Formula & Symmetry & Case & expt. & Theory & Remark & Result \\
\hline
tetragonal AgPdY₂ & P4/mmm & biaxially strained by +2% in the (110) plane, cell otherwise fixed & - & r²SCAN+SOC & - & density of states within about 0.2 eV of the Fermi energy 0.739 states/eV per atom; mean biaxial stress (tension positive) 3.229 GPa \\
hexagonal tungsten carbide & - & biaxially strained by +3% in the (112̄0) plane, cell otherwise fixed & - & DFT-HSE06 & - & density of states within about 0.2 eV of the Fermi energy 0.083 states/eV per atom; strain energy 59.17 meV/atom; mean biaxial stress (tension positive) 28.74 GPa \\
L12 Pt₃Mn & - & under biaxial strain of -1% in the (111) plane & unstrained Pt3Mn (Pm-3m): ordered moment 3.72 μB (for Mn, Mn site, incompletely ordered alloy, polarized neutron diffraction) & DFT-PBEsol & - & density of states within about 0.2 eV of the Fermi energy 0.821 states/eV per atom; Fermi-surface average of vF 4.013 10⁵ m/s; spin polarization P close to the Fermi level 31.83 %; highest spin magnetic moment among all atomic sites 3.739 Bohr magnetons; strain energy 4.259 meV/atom; mean biaxial stress (tension positive) -4.870 GPa \\
SrLa2 & I4/mmm & - & - & vdW-DF3-opt2 & - & density of states within about 0.2 eV of the Fermi energy 1.165 states/eV per atom; Fermi-surface average of vF 2.889 10⁵ m/s \\
monoclinic Os₂S₅ & C2/m & - & - & DFT-r2SCAN & doubtful & density of states within about 0.2 eV of the Fermi energy 0.339 states/eV per atom \\
trigonal ReWS₃Se & P3m1 & - & - & DFT (LDA) & - & density of states within about 0.2 eV of the Fermi energy 0.472 states/eV per atom \\
BaMgInSn2 & I-4m2 & - & - & DFT-PBEsol & - & density of states within about 0.2 eV of the Fermi energy 0.363 states/eV per atom; Hill shear modulus 14.05 GPa; aggregate Young's modulus Y (VRH) 37.77 GPa; stiffness matrix element C11 63.15 GPa; stiffness matrix element C12 22.73 GPa; stiffness matrix element C13 32.98 GPa \\
tetragonal ordered Hf₀.₅Ti₀.₅Au & P4mm & under biaxial strain of -2.25% in the (001) plane & - & optB88-vdW & - & density of states within about 0.2 eV of the Fermi energy 0.518 states/eV per atom; Fermi-surface average of vF 4.535 10⁵ m/s; strain energy 9.468 meV/atom; mean biaxial stress (tension positive) -3.545 GPa \\
BaZnNiGa & R3m & - & - & DFT-r2SCAN & - & density of states within about 0.2 eV of the Fermi energy 0.602 states/eV per atom; Fermi-surface average of vF 4.314 10⁵ m/s; polarization-averaged intraband plasma energy 4.227 eV; ħω_p,ab 4.937 eV; ħω_p,c 2.203 eV; direction-averaged ρλ 16.41 10⁻¹⁶ Ω m² \\
trigonal MoNbSSe₃ & P3m1 & - & - & r²SCAN+rVV10 & - & density of states within about 0.2 eV of the Fermi energy 0.496 states/eV per atom \\
rhombohedral zirconium ditelluride & R3̄m & uniaxial [112̄0] strain of +2.4% & - & DFT (LDA) & - & density of states within about 0.2 eV of the Fermi energy 0.285 states/eV per atom; Fermi-surface average of vF 4.485 10⁵ m/s \\
tetragonal Cr₂SrC₂ & I4/mmm & under biaxial strain of -1% in the (001) plane & - & vdW-DF-cx & - & density of states within about 0.2 eV of the Fermi energy 0.910 states/eV per atom; spin polarization P close to the Fermi level -1.99 %; highest spin magnetic moment among all atomic sites 0.382 Bohr magnetons; strain energy 1.115 meV/atom; mean biaxial stress (tension positive) -1.843 GPa \\
rhombohedral In₂GeO & R3̄m & - & - & DFT-PBEsol & doubtful & density of states within about 0.2 eV of the Fermi energy 0.320 states/eV per atom \\
tetragonal AlIr₂ZrY & I4̄m2 & uniaxial [001] strain of -1.2% & - & vdW-DF-cx & - & density of states within about 0.2 eV of the Fermi energy 0.753 states/eV per atom; strain energy 1.190 meV/atom; uniaxial stress σ (positive in tension) -1.736 GPa \\
AuCuCoSn & P3m1 & - & - & HSEsol & - & density of states within about 0.2 eV of the Fermi energy 0.278 states/eV per atom; Fermi-surface average of vF 6.407 10⁵ m/s; Hill shear modulus 22.19 GPa; aggregate Young's modulus Y (VRH) 62.54 GPa; stiffness matrix element C11 140.7 GPa; stiffness matrix element C12 118.4 GPa \\
rhombohedral Sc₂AsTe & R3̄m & - & - & DFT-PBEsol & - & density of states within about 0.2 eV of the Fermi energy 0.446 states/eV per atom; Fermi-surface average of vF 4.928 10⁵ m/s; polarization-averaged intraband plasma energy 3.881 eV; ħω_p,ab 4.345 eV; ħω_p,c 2.726 eV; direction-averaged ρλ 17.54 10⁻¹⁶ Ω m² \\
tetragonal SnCdS₂ & P4/mmm & - & - & HSEsol & - & density of states within about 0.2 eV of the Fermi energy 0.125 states/eV per atom \\
tetragonal CuCaO₂ & P4/mmm & - & - & SOGGA & - & density of states within about 0.2 eV of the Fermi energy 0.176 states/eV per atom; Fermi-surface average of vF 6.680 10⁵ m/s \\
trigonal Zn₂YBaGe₂ & P3̄m1 & - & - & DFT-r2SCAN & - & density of states within about 0.2 eV of the Fermi energy 0.555 states/eV per atom; polarization-averaged intraband plasma energy 3.122 eV; ħω_p,ab 3.606 eV; ħω_p,c 1.800 eV; direction-averaged ρλ 20.73 10⁻¹⁶ Ω m²; bulk resistivity × MFP, basal plane 16.43 10⁻¹⁶ Ω m² \\
cubic ZnAgRhY & F4̄3m & - & - & PBEsol+SOC & - & density of states within about 0.2 eV of the Fermi energy 0.578 states/eV per atom; Fermi-surface average of vF 5.476 10⁵ m/s \\
epsilon-SnCu₃ & Pmmn & [010]–[100] shear strain: +3% & - & DFT-r2SCAN & - & density of states within about 0.2 eV of the Fermi energy 0.257 states/eV per atom; strain energy 2.582 meV/atom; σ_shear 1.889 GPa \\
monoclinic ZrScLa₂P₄ & P2/m & - & - & rev-vdW-DF2 & - & density of states within about 0.2 eV of the Fermi energy 0.261 states/eV per atom \\
trigonal Mo₂Si & P3̄1m & - & - & DFT-HSE06 & - & density of states within about 0.2 eV of the Fermi energy 0.351 states/eV per atom \\
PdNiAuIn & Pmmm & -3% biaxial strain in the (001) plane, other dimensions held & - & HSE03 & - & density of states within about 0.2 eV of the Fermi energy 0.186 states/eV per atom; strain energy 32.33 meV/atom; mean biaxial stress (tension positive) -12.15 GPa \\